the aqueous equilibrium [Sn(H2O)5]²⁺ + I⁻ ⇌ [SnI(H2O)5]⁺ by ωB97M-V/SMD//B3LYP-D4 with 12 explicit outer waters plus a DLPNO-CCSD(T) correction found without them (remark: the same calculation in ωB97M-V/SMD missed its lab check; the method's mean absolute error on like measurements is 2.3 log units) → log10 of the stability constant at 25 °C -2.6